DFT results

W2Ni3Si (tungsten nickel silicide) (space group No. 166)
functional: DFT-r2SCAN
bulk modulus: 291 GPa

Ca7Ag16PtTe16 (calcium silver platinum telluride) (space group No. 12)
functional: HSEsol
calculated Eg (with SOC): 0.73 eV
theoretical density: 6.72 g/cm³
E_compound − E_competing phases: 49 meV atom⁻¹

MnCo2 intermetallic (space group No. 164)
functional: DFT-r2SCAN
elongation of the equilibrium crystal shape: 1
flatness of the crystal's equilibrium form: 1.11
fraction of the Wulff shape covered by the predominant {hkl} family: 27 %
mean surface energy of the equilibrium morphology: 2.20 J m⁻²
formation energy E_f of 5 nm NPs: 0.159 eV atom⁻¹
sphericity (Wulff construction): 0.97

ZnBe3Se4 (zinc beryllium selenide) (space group No. 121)
functional: r2SCAN+rVV10
effective hole mass mh* along the direction of smallest mass: 0.56 mₑ
hole effective mass in the heaviest direction: 0.63 mₑ
abs(Ev↑ − Ev↓): 0.00 eV
energy separation between the highest and second-highest valence bands at the VBM k-point: 0.00 eV

Pb2HfO6 (lead hafnium oxide) (space group No. 60)
functional: DD-r2SCANH with spin-orbit coupling
calculated band gap: 2.5 eV

Ba4HO (space group No. 74)
functional: DFT-r2SCAN
formation enthalpy: -0.9 eV atom⁻¹

Ruddlesden–Popper Sr3Sn2O7 (space group No. 36)
functional: DFT-HSE06
calculated band gap: 4.1 eV

HfZr2O6 (hafnium zirconium oxide) (space group No. 14)
functional: DFT-HSE06
calculated minimum direct band gap: 5.28 eV

Zr4W3Re5 intermetallic (space group No. 166)
functional: RPA on RPBE's orbitals, for r2SCAN's lowest face
surface formation energy calculated within the random-phase approximation (RPA): 3.30 J m⁻²

CsYTe2 (cesium yttrium telluride) (space group No. 166)
functional: r2SCAN+rVV10
shear modulus G: 18 GPa
E: 46 GPa

LiZnGaAs2 (space group P-4m2)
functional: DFT-r2SCAN
net magnetization: 0.0 μB per atom

Al2W3N6 (aluminum tungsten nitride) (space group No. 182)
functional: DFT-r2SCAN
volume per atom: 10 Å3/atom